Pb2ZrTiO6 (space group No. 25), antimony substituting for lead (SbPb), 1/8 substitution
functional: PBEsol
substitution energy: 1.51 eV

BiSbSe2Te, iodine substituting for tellurium (ITe) in a sheet, 1/7 substitution
functional: r²SCAN+D3(BJ)-ATM
remark: doubtful: it includes the strain energy of another functional's geometry
substitution energy: 0.06 eV

Mo3TlSe3 (space group P63/m), In substituting for Tl, 1 in 4
functional: r2SCAN
remark: doubtful: it includes the strain energy of another functional's geometry
substitution energy: 0.48 eV

Pt2HgSe3 (space group P-3m1), Ga substituting for Pt (4-fold site), 1 in 12
functional: LDA
substitution energy: 0.42 eV

In2Ga3AlAs6 (space group Pm), Cd substituting for Ga (site 1 of 3), 1 in 6
functional: LDA
remark: doubtful: it includes the strain energy of another functional's geometry
substitution energy: 1.06 eV

cubic perovskite KZnF3 (space group Pm-3m), Cu substituting for Zn, 1 in 8
functional: r2SCAN
substitution energy: 2.68 eV

inverse spinel Mg2SnO4 (space group No. 74), indium substituting for tin (InSn), 1/4 substitution
functional: PBE
substitution energy: 2.43 eV

TlPF6 (space group No. 166), lead substituting for thallium (PbTl), 1/4 substitution
functional: PBEsol
substitution energy: 2.31 eV

SnSi4Ge5 (space group Cm), As substituting for Ge (next to 4 Si), 1 in 15
functional: PBEsol
substitution energy: 0.61 eV

Sc2GaN3 (space group No. 2), titanium substituting for scandium (TiSc) (site 3 of 3), 1/8 substitution
functional: PBE
substitution energy: 0.70 eV

Lu3GaO6 (space group No. 148), cadmium substituting for gallium (CdGa) (site 2 of 2), 1/4 substitution
functional: r2SCAN
substitution energy: 4.45 eV

β-SiC, indium substituting for silicon (InSi), 1/27 substitution
functional: PBEsol
remark: doubtful: it includes the strain energy of another functional's geometry
substitution energy: 4.46 eV